Simulation summary

half-Heusler VRuSb [F-43m] / GGA-PBEsol / formation energy from the elements -0.2 eV/atom
U$_{3}$Pd$_{2}$PtIn$_{3}$ [P$\bar{6}$] / GGA-PBEsol / formation energy from the elements -0.2 eV/atom
WRh$_{5}$ [Amm2] / PET-MAD-S 1.6 (machine-learned potential) / formation energy from the elements -0.1 eV/atom
In$_{3}$Al$_{2}$GaP$_{6}$ [Cm] / GGA-PBEsol / formation energy from the elements -0.3 eV/atom
Hf3CoGe2 [Pnma] / OFR2 (remark: doubtful: it includes the strain energy of another functional's geometry) / formation energy from the elements -0.7 eV/atom
ordered Cd$_{0.8}$Hg$_{0.2}$Se$_{0.2}$Te$_{0.8}$ [Imm2] / PET-MAD-S 1.6+D3(BJ) (machine-learned potential) / formation energy from the elements -0.5 eV/atom
Mg$_{5}$Ag$_{4}$Cu [P4/mmm] / PET-OMat-S (machine-learned potential) / formation energy from the elements -0.2 eV/atom
MoNiB$_{2}$ [P2$_{1}$/m] / GGA-PBEsol / formation energy from the elements -0.4 eV/atom
Ca$_{3}$Sn$_{5}$ [Cmcm] / SCAN+rVV10 (remark: doubtful: it includes the strain energy of another functional's geometry) / formation energy from the elements -0.6 eV/atom
GaLuO3 [Cmcm] / optB88-vdW (remark: doubtful: it includes the strain energy of another functional's geometry) / formation energy from the elements -3.0 eV/atom
CsK$_{2}$I$_{2}$Br [Cmmm] / r²SCAN+D4 / formation energy from the elements -1.9 eV/atom
TiCoNiZn [I$\bar{4}$m2] / HSE (remark: doubtful: it includes the strain energy of another functional's geometry) / formation energy from the elements -0.2 eV/atom
Pd2InGa [P4/mmm] / r²SCAN / formation energy from the elements -0.6 eV/atom
ordered Al$_{0.75}$Ga$_{0.25}$As$_{0.75}$Sb$_{0.25}$ [Cm] / GGA-PBEsol / formation energy from the elements -0.3 eV/atom
ordered AgBS$_{0.5}$Se$_{1.5}$ [P1] / r²SCAN / formation energy from the elements -0.2 eV/atom
Ti$_{6}$Pt$_{7}$Al$_{16}$ [Fm$\bar{3}$m] / r²SCAN+SOC / formation energy from the elements -0.9 eV/atom